Calculated properties

Task: estimate the PBEsol result for the band of the rock of CH3 bonded to N (the 3rd highest in wavenumber of 3 such; 2 modes per cell) at the reacting site after the step SiMe3(NMe2) → SiMe3* + NMe2* on p(2×2) asymmetric-dimer phase of bare Si(100) (cell area 1.2 nm²) (remark: the product may have lower forms).
Answer: intensity-weighted average harmonic wavenumber 1041 cm^-1